Simulation summary

## BaAu6Ge [R-3m, rhombohedral], (11-20) slab, 10.2 Å film
MACE-MPA-0 (machine-learned potential) results
surface energy γ: 0.60 J m-2

## CoI3 [R-3, rhombohedral], sheet, 1 layer
TM results
VBM depth below vacuum: 5.52 eV

## W3MoS4Se2Te2 [P3m1, trigonal], neutral S vacancy defect (site 4 of 4), 36-atom cell, from the pure elements
rVV10 results
formation energy: 3.65 eV

## Hf2Ge [I4/mcm, tetragonal], (101) slab, 4.1 Å film
PBEsol results
electronic density of states near the Fermi level (within about 0.2 eV): 1.136 states/eV per atom

## La2InGa [Fm-3m, cubic], (110) slab, 10.8 Å film
r²SCAN+D3(BJ)-ATM results
electronic density of states near the Fermi level (within about 0.2 eV): 0.714 states/eV per atom

## Pd2NiSiGe3 [Cm, monoclinic]
r2SCAN results
average distance between Ge and its 6 nearest neighbours: 2.576 angstrom
average distance between Si and its 6 nearest neighbours: 2.512 angstrom

## BaPd2InGe [P4/nmm, tetragonal], (100) slab, 6.7 Å film
LDA results
electronic density of states near the Fermi level (within about 0.2 eV): 0.560 states/eV per atom

## AlBAs2 [P1, triclinic], neutral interstitial H, 24-atom cell, from the pure elements
SevenNet-0 (machine-learned potential) results
formation energy: 0.55 eV

## CsMgInAs2 [C2/m, monoclinic], (010) slab, 8.8 Å film
r2SCAN results
electron affinity χ: 2.89 eV

## HfTaS2Se2 [Cm], As substituting for Se (next to 3 Ta), 1 in 12
r2SCAN results
remark: doubtful: it includes the strain energy of another functional's geometry
ΔE_sub: 1.14 eV

## ZrS3 [P21/m, monoclinic], La substitutional on Zr, 1 in 8
r²SCAN+D3(BJ) results
M_tot per cell: 1 μ_B
highest spin magnetic moment among all atomic sites: 0.071 μ_B

## Cs2CuAs [Cmcm]
SCAN results
hole conductivity effective mass (directional harmonic mean): 1.152 m0

## CsRbSr2Cl6 [Cmmm, orthorhombic]
r2SCAN results
shear modulus (VRH average): 10.26 GPa
aggregate Young's modulus Y (VRH): 26.77 GPa
polycrystalline Poisson's ratio ν (Hill average): 0.304
longitudinal sound velocity vl (polycrystalline): 3.549 km/s
polycrystalline shear wave velocity: 1.883 km/s
Debye temperature ΘD from the average sound velocity: 191.9 K

## Cs2PuO2Cl4 [C2/m, monoclinic], (001) slab, 5.9 Å film
HSE06 results
highest spin magnetic moment among all atomic sites: 1.677 μ_B

## La4N2O [R-3m, rhombohedral], (11-20) slab, 9.1 Å film
vdW-DF-cx results
electronic density of states near the Fermi level (within about 0.2 eV): 0.571 states/eV per atom

## BaCu2Al3 [Cmcm], Zn substituting for Cu, 1 in 8
HSE06 results
electronic density of states near the Fermi level (within about 0.4 eV): 0.213 states/eV per atom